Simulation summary

gaseous Sn(dmae)2, name: bis(2-dimethylaminoethoxo)tin / ωB97X-D3(BJ) / Hirshfeld charge on the Sn atom 0.27 e / Hirshfeld charge on each 2-dimethylaminoethoxo ligand -0.14 e